Computed values

Crystal  Space group  Case  Theory  Remark  Result
In$_6$GaAs$_6$Sb  R3m  biaxially strained by +2.4% in the (0001) plane  r2SCAN  -  lattice constant a 4.427 Å; lattice constant c 73.35 Å; density 5.323 g/cm³; mean distance to the nearest neighbour 2.647 Å; shortest distance from In to its first shell of neighbours 2.636 Å; longest distance from In to its first shell of neighbours 2.773 Å
Sc$_2$NO  R$\bar{3}$m  -  PBEsol  -  lattice constant a 3.139 Å; lattice constant c 15.45 Å; density 4.529 g/cm³; mean distance to the nearest neighbour 2.207 Å
Ba$_2$Sc$_2$O$_5$  Pbam  under 6 GPa pressure  HSE06  -  lattice constant a 5.857 Å; lattice constant b 11.59 Å; lattice constant c 3.939 Å; density 5.524 g/cm³; mean distance to the nearest neighbour 2.143 Å; shortest distance from Ba to its first shell of neighbours 2.642 Å
Cd$_7$ZnSeTe$_7$  R3m  biaxially strained by -1% in the (0001) plane  r2SCAN  -  lattice constant a 4.513 Å; lattice constant c 90.27 Å; density 5.707 g/cm³; mean distance to the nearest neighbour 2.758 Å; shortest distance from Zn to its first shell of neighbours 2.648 Å; longest distance from Zn to its first shell of neighbours 2.721 Å
Pd$_9$Ni$_2$Au  P4/mmm  under 6 GPa pressure  PBEsol  -  lattice constant a 3.809 Å; lattice constant c 11.37 Å; density 12.81 g/cm³; mean distance to the nearest neighbour 2.653 Å; shortest distance from Pd to its first shell of neighbours 2.643 Å; longest distance from Pd to its first shell of neighbours 2.769 Å
Sn$_2$BiNbO$_6$  R3  -  r2SCAN+rVV10  -  lattice constant a 5.550 Å; lattice constant c 19.71 Å; density 6.018 g/cm³; mean distance to the nearest neighbour 2.063 Å; shortest distance from O to its first shell of neighbours 1.985 Å; longest distance from O to its first shell of neighbours 2.353 Å
CdHg4Se2Te3  C2/m  at 1.5 GPa  r2SCAN  -  lattice constant a 13.86 Å; lattice constant b 4.138 Å; lattice constant c 10.28 Å; density 9.295 g/cm³; mean distance to the nearest neighbour 2.883 Å
TaCo5  Cmmm  spins alternating (100) planes  PBEsol  doubtful: a label or description may not fit the structure that was computed  lattice constant a 3.532 Å; lattice constant c 3.540 Å